First-principles data

Formula	Case	Theory	Remark	Result
In-Ga-O in the amorphous phase (In:Ga at. ratio 1:1)	O atom (bonded to 2 In and 1 Ga; 3.76 Å from the defect) at an O vacancy (charge +2; the missing O was bonded to 2 In and 1 Ga; nearest metals In at 2.2 Å, In at 2.4 Å, Ga at 2.8 Å, Ga at 3.1 Å and Ga at 3.4 Å)	r²SCAN	such values missed their lab check; a learned potential made the glass; includes a lasting rearrangement of the glass	C_Q (e²qQ/h) of ¹⁷O 5.68 MHz; EFG tensor asymmetry 0.53
bare (111) face of copper	reaction TaCl5 → TaCl4* + Cl* at a full inhibitor layer of butanethiol (bound by BuSH → C4H9S* + ½ H2; 6.1 per nm²), less one molecule per cell,, 1.48 nm² surface unit cell, gas-phase pressure of 10 Pa	transition-state theory on rev-vdW-DF2//r2SCAN+rVV10	not checked against measurements; with estimated vibrations	log k (base 10, k in s⁻¹) for the surface reaction from the adsorbed state at 400 °C 3.5
silicon-I	(Cr_i + Al_Si) complex, charge 0, spin 5/2, about C3v symmetry, nucleus: Si with 4 Si at 2.32 to 2.36 Å, 4.83 Å from the atom with the most spin, mean of 3 alike	HSE06	the isotropic part lacks core polarization	isotropic HFCC of ²⁹Si -5.18 MHz; axial spin-dipolar term b of the ²⁹Si A-tensor (A∥ = a_iso + 2b) -0.29 MHz
low-density a-InGaZnO4 (ρ = 5.24 g/cm³)	10 O atoms (those within 4 Å of the defect) at an O vacancy (charge +2; the missing O was bonded to 1 In, 1 Ga and 2 Zn; nearest metals In at 2.3 Å, Zn at 2.4 Å, Zn at 2.5 Å, Ga at 2.8 Å and Zn at 3.4 Å)	r²SCAN	not checked against measurements; a learned potential made the glass; without the cell's charged background, about 0.2 eV higher per unit of positive charge	mean initial-state O 1s core-level shift (CLS) in binding energy vs. the same atoms without the defect 0.34 eV